Calculated properties

Boltzmann equation in the hybrid HSE06 run on fersmite (calcium metaniobate) finished: relative coherence contribution to the lattice thermal conductivity at 300 K (BTE, HSE06) = 15.31 %, lattice thermal conductivity anisotropy κ_max/κ_min at 300 K (HSE06) = 1.95, smallest eigenvalue of the HSE06 κ_l tensor at 300 K = 2.86 W/(m·K), mode-averaged phonon linewidth normalized by frequency at 300 K with the HSE06 hybrid functional = 2.1 %, direction-averaged lattice thermal conductivity κ_lat at 300 K from the HSE06 phonon BTE = 3.79 W/(m·K)